Q: What does DFT (r2SCAN) give for H_i defect in amorphous In-Al-Zn oxide, cation ratio In:Al:Zn = 3:1:2 (sample-averaged value) (remark: a learned potential made the glass; the activation energy is too high, to judge by measurements on In-Ga-Zn oxides)?
A: The macroscopic migration barrier, highest saddle on the easiest long-range path minus deepest-site energy, q = +1 is 1.33 eV.

Q: What does DFT (r2SCAN) give for V_O defect in amorphous In2O3 (structure 2, 180 atoms per cell) (remark: a learned potential made the glass; not checked against measurements; corrected for the glass's own relaxation)?
A: The macroscopic migration barrier, highest saddle on the easiest long-range path minus deepest-site energy, q = +2 is 1.35 eV.

Task: estimate the HSE06 (relaxed in HSE06) result for H interstitial in an amorphous In-Si mixed oxide (In:Si = 14:1 by moles of metal) (structure 2, 152 atoms per cell) (remark: a learned potential made the glass; the activation energy is too high, to judge by measurements on In-Ga-Zn oxides).
Answer: macroscopic migration barrier, highest saddle on the easiest long-range path minus deepest-site energy, q = +1 1.27 eV

Task: estimate the HISS result for interstitial H in amorphous In-Ge oxide (In:Ge = 5:1) (155-atom sample no. 1) (remark: a learned potential made the glass; the activation energy is too high, to judge by measurements on In-Ga-Zn oxides).
Answer: macroscopic migration barrier, highest saddle on the easiest long-range path minus deepest-site energy, q = +1 1.03 eV

Q: What does HSE06 (relaxed in HSE06) give for interstitial H in amorphous Sn-Zn oxide (Sn:Zn = 1:2) (154-atom sample no. 5) (remark: a learned potential made the glass; the activation energy is too high, to judge by measurements on In-Ga-Zn oxides)?
A: The macroscopic migration barrier, highest saddle on the easiest long-range path minus deepest-site energy, q = +1 is 1.22 eV.

Task: estimate the HSE06 (relaxed in HSE06) result for interstitial H in amorphous In-Mg oxide (In:Mg = 5:1) (145-atom sample no. 3) (remark: a learned potential made the glass; the activation energy is too high, to judge by measurements on In-Ga-Zn oxides).
Answer: macroscopic migration barrier, highest saddle on the easiest long-range path minus deepest-site energy, q = +1 1.36 eV

Q: What does HSE06 (relaxed in HSE06) give for interstitial H in amorphous In-Sn oxide (In:Sn = 9:1) (153-atom sample no. 2) (remark: a learned potential made the glass; the activation energy is too high, to judge by measurements on In-Ga-Zn oxides)?
A: The macroscopic migration barrier, highest saddle on the easiest long-range path minus deepest-site energy, q = +1 is 1.10 eV.

Q: What does HISS give for H_i defect in amorphous In-Ga-Sn oxide, cation ratio In:Ga:Sn = 4:1:1 (structure 4, 155 atoms per cell) (remark: a learned potential made the glass; the activation energy is too high, to judge by measurements on In-Ga-Zn oxides)?
A: The macroscopic migration barrier, highest saddle on the easiest long-range path minus deepest-site energy, q = +1 is 1.82 eV.

Task: estimate the DD-PBE0 result for H interstitial in an amorphous Ga-Zn mixed oxide (Ga:Zn = 1:1 by moles of metal) (structure 5, 162 atoms per cell) (remark: a learned potential made the glass; the activation energy is too high, to judge by measurements).
Answer: macroscopic migration barrier, highest saddle on the easiest long-range path minus deepest-site energy, q = +1 1.07 eV

Task: estimate the DD-PBE0 result for interstitial H in amorphous In-Sn-Zn oxide (In:Sn:Zn = 4:1:1) (150-atom sample no. 4) (remark: a learned potential made the glass; the activation energy is too high, to judge by measurements on In-Ga-Zn oxides).
Answer: macroscopic migration barrier, highest saddle on the easiest long-range path minus deepest-site energy, q = +1 1.25 eV

Task: estimate the hybrid DFT (HSE06) result for H interstitial in an amorphous In-Si mixed oxide (In:Si = 5:1 by moles of metal) (structure 5, 155 atoms per cell) (remark: a learned potential made the glass; the activation energy is too high, to judge by measurements on In-Ga-Zn oxides).
Answer: macroscopic migration barrier, highest saddle on the easiest long-range path minus deepest-site energy, q = +1 1.24 eV